Si(100)-(2×1) passivated with one F per dimer atom (two per dimer), etch step (*Ge)SiF3 + F(g) → *Ge• + SiF4(g) (F• breaking the last Si-Ge back bond, from the Si side; once the site has reacted with 2 F2; Ge in place of two of the site's Si neighbours), periodic surface cell, 1.18 nm² in area by HSE06-D3(BJ)//r2SCAN+rVV10 with a ωB97M-V cluster correction (remark: not checked against measurements; other bonds change too) => reaction energy (from the separated reactants to the separated products) -4.34 eV, reaction energy (from the separated reactants to the adsorbed products, before desorption) -4.79 eV, desorption energy of the gaseous product 0.45 eV
L10 TiAl(111) under a thin melt-quenched TiN layer, layer of 43 atoms per nm², mean of 2 samples, 111 Å² surface cell by r2SCAN + Boltzmann transport (remark: this method missed its lab check on pure metals; a learned potential made the layer; so thin a layer can crystallize, which makes the result depend on the cell; a lower electronic state was found but not used) => diffuseness 1 - p of electron scattering (share of drift momentum lost, 0 if specular) 0.862, added resistivity times thickness per surface of a thick film (averaged over current directions) 15.73 μΩ cm nm, added resistivity times thickness per surface of a thick film (current along [1-10]) 12.11 μΩ cm nm, added resistivity times thickness per surface of a thick film (current along [11-2]) 19.34 μΩ cm nm
a-InGaZnO₄ slab with 6.9 surface OH per nm², reaction O-H* + Ru(tmm)(CO)3 → O-Ru(CO)3(tmm·H)* (Ru(tmm)(CO)3 = tricarbonyl(trimethylenemethane)ruthenium) at a full inhibitor layer of (dimethylamino)trimethylsilane (bound by SiMe3(NMe2) + H* → SiC3H9* + C2H7N; 3.4 per nm²), less one molecule per cell,, cell footprint 1.16 nm², gas pressure set to 10 Pa by transition-state theory on r2SCAN+rVV10 (remark: not checked against measurements; from a constrained structure, not a true saddle; one patch of a glass that a learned potential made; the slab has a lower form; the true top may be higher; with estimated vibrations) => log10 of the prefactor of the reaction from the adsorbed state in s⁻¹ (250 °C) 12.9, log10 of the rate constant of the reaction from the adsorbed state in s⁻¹ (250 °C) -4.8
ruthenium (P6₃/mmc), under [2-1-10] uniaxial tensile stress by r²SCAN => stiffness of the softest long-wavelength acoustic wave (at 10% tensile strain) 62.2 GPa
gaseous GeH3(OiPr), name: isopropoxygermane by ωB97M-V//ωB97X-D3(BJ) => O 2p share of the orbital emptied by vertical ionization 66 %, H 1s share of the orbital emptied by vertical ionization 17 %, C 2p share of the orbital emptied by vertical ionization 14 %, root-mean-square radius of the orbital emptied by vertical ionization 1.6 Å
Rh_Ni in NiSi(111) (Ni/Si-terminated, site depth 0.3 Å), b < a < c setting by BEEF-vdW on rescaled rev-vdW-DF2 geometries (remark: the same calculation in rev-vdW-DF2 missed its lab check on pure metals) => substitution energy (Rh taken from solid Rh, Ni returned to ferromagnetic solid Ni) -0.66 eV, segregation energy (from the like site 4.0 Å deep, negative if this site is favored) -0.19 eV
gaseous TiCl3I, name: trichloroiodotitanium by ωB97M-V//ωB97X-D3(BJ) => Ti 3d share of the extra electron's orbital in the relaxed anion 72 %, Cl 3p share of the extra electron's orbital in the relaxed anion 13 %, I 5p share of the extra electron's orbital in the relaxed anion 6 %, share of the extra electron's orbital in the relaxed anion that lies outside the free atoms' occupied shells 8 %, root-mean-square radius of the extra electron's orbital in the relaxed anion 1.4 Å
tantalum nitride (Fm-3m), randomly distributed Si_Ta substitutional defects, 2.9 defects per 100 lattice sites, i.e. 6% of the Ta sublattice by GGA-PBEsol (remark: the perfect host distorts too; part may come from the host's own distortion) => root-mean-square displacement of the atoms from their lattice sites 0.18 Å, largest principal strain against the perfect crystal at equal volume (in any cell, uncertain by up to 2 points) 2.0 %
dried a-SiO₂ with strained, exposed Si atoms and 1.4 free OH groups per nm², surface O atom (bonded to Si, and to Si of the adsorbate; 0.3 Å below the adsorbate-free surface's top heavy atom) beside reacted Si(OEt)4 (split into C6H15O3Si (on O) and C2H5O (on Si)), 0.69 nm⁻² coverage by r2SCAN on r2SCAN+rVV10 geometries (remark: one small patch, and a learned potential made the glass; the surface is metastable, as it has a lower form; other products may be lower) => Bader charge of O (ground state) -1.62 e, Bader charge of O (with the core hole, counting its charge) -0.91 e
hydroxylated (-111) face of monoclinic-phase HfO₂ bearing 2.3 terminal and 2.3 bridging OH groups per square nanometer, Hf atom (in C13H17HfO; bonded to O and 10 C, and to O of the surface) of the adsorbed product of the step O-H* + Hf(MeCp)2Me(OMe) → O-Hf(MeCp)2(OMe)* + CH4, 0.76 nm⁻² coverage by HSE06 ΔSCF on r2SCAN+rVV10 geometries (remark: not checked against measurements; the product may have lower forms; less sure for a transition metal in a compound) => core-level Hf 4f7/2 binding-energy shift (relative to Hf bonded to O and 11 C in gaseous Hf(MeCp)2Me(OMe)) 0.64 eV
sphalerite-structure GaN:Sc (25 at.% of cations), relaxed lattice parameters and positions (zero stress), one Ga₃₆Sc₁₂N₄₈ SQS, no configurational averaging by r²SCAN => lattice constant a 4.593 Å
W native oxide, modeled as a-WO₃ with 4.1 OH/nm², reaction RuCpEt(CO)2 → Ru(C5H5)Et(CO)* + CO (RuCpEt(CO)2 = dicarbonyl(cyclopentadienyl)(ethyl)ruthenium), cell footprint 1.46 nm², gas pressure set to 10 Pa by transition-state theory on optB88-vdW//r2SCAN+rVV10 (remark: r2SCAN+rVV10 missed its lab check on sticking probabilities; may be too low, as electrons probably enter the slab's coarsely sampled conduction band; one patch of a glass that a learned potential made; with estimated vibrations) => log10 of the rate constant of the reaction from the adsorbed state in s⁻¹ (250 °C) -4.5
h-BN (P63/mmc), vacancy of N next to interstitial H, at the measured lattice, charge +1, spin 1/2, about Cs symmetry, nucleus: N with 3 B at 1.42 to 1.45 Å, 3.04 Å from the atom with the most spin, mean of 2 alike by r2SCAN on HSE06 geometries (remark: this charge is never the stable one; in a test radical the isotropic part was over 25% off the all-electron value) => isotropic ¹⁴N hyperfine coupling a 3.11 MHz, axial ¹⁴N hyperfine coupling b (A∥ = a + 2b) 1.07 MHz
wurtzite Al₀.₇₅Sc₀.₂₅N containing 2.08 at.% lutetium relative to total cations, zero stress, one Al₃₅Sc₁₂LuN₄₈ SQS supercell, coherent switching path through the planar layered-hexagonal structure by r2SCAN+rVV10 (remark: this method missed its lab check; real films switch at far lower fields) => intrinsic coercive field from the path's steepest slope (forward) 17.2 MV/cm, intrinsic coercive field from the path's steepest slope (backward) 16.3 MV/cm
clean TiN(100), surface Ti atom (bonded to 5 N, and to O of the adsorbate; 0.3 Å above the adsorbate-free surface's top heavy atom; one of 4 alike) beside intact adsorbed RuO4, 0.86 nm⁻² coverage by r2SCAN on r2SCAN+rVV10 geometries (remark: partly dissociated, with a bond stretched by over 18%) => Bader charge of Ti (ground state) 1.98 e, Bader charge of Ti (with the core hole, counting its charge) 1.64 e
Si₀.₅Ge₀.₅(100)-(2×1) with one H per dimer atom, etch step (*Ge)2(*SiH)GeH + F2(g) → (*Ge)(*SiH)GeHF + *GeF (F2 breaking the Ge-Ge back bond), periodic surface cell, 1.22 nm² in area by r2SCAN+rVV10 (remark: one random arrangement of the alloy) => length of the new Ge-F bond in the product (shorter of two) 1.76 Å, length of the new Ge-F bond in the product (longer of two) 1.79 Å